Calculated properties

According to r²SCAN, ZrIrZnIn (space group #216) (-1% [110] uniaxial strain) (remark: doubtful: differences from other cells or methods may come from unequal k-meshes, smearings or other settings) has a lowest optical phonon at the zone centre (negative if imaginary) of 96.24 cm⁻¹. At the r²SCAN level, CoNiZnSn (space group #216) shows a magnetic moment of 0.36 μB/atom. At the DFT-LDA level, GeSi2 (space group I41/amd) shows a volume of 20.7 Å³/atom. According to r²SCAN+rVV10, WTa₂S₅Te (space group #156) has a volume of 20.1 Å³/atom. According to SevenNet-0 (machine-learned potential), Mg₂Cd₄S₃Se₃ (space group #156) (at p = 4.5 GPa) has a volume of 25.0 Å³/atom. At the PET-OMat-S (machine-learned potential) level, ScYN₂ (space group #59) (remark: without LO-TO splitting) shows a highest zone-center phonon of 563 cm-1. According to PET-OMAD-S (machine-learned potential), Sc₂AlGaN₄ (space group #12) has a volume of 10.0 Å³/atom. According to r²SCAN, Hf2VIn (space group P4/mmm) has a volume of 19.7 Å³/atom.